First-principles data

Compound & Space group & Case & Functional & E$_{form}$ [eV/atom] & experimental value \\
\hline
BaFO$_{2}$ & Cmme & - & r²SCAN & -2.32 & - \\
CdCu$_{3}$S$_{5}$Sb & Pm & - & r2SCAN+rVV10 & -0.35 & - \\
SrAu5Al2As & P21/m & - & r²SCAN & -0.53 & - \\
CoCO3F & P2/m & - & r2SCAN+U+rVV10 & -1.43 & - \\
BiGaO$_{4}$ & I4$_{1}$md & - & r²SCAN & -1.35 & - \\
CuFeO2 & P41212 & - & r2SCAN+U & -1.16 & CuFeO2 (R-3m): formation enthalpy = -127.3 kcal/mol (single crystal, 298 K) \\
Al$_{3}$MgO & P3m1 & NSP calculation & r²SCAN & -1.11 & - \\
BaHg2(AsO4)2 & P-1 & - & r²SCAN & -1.46 & - \\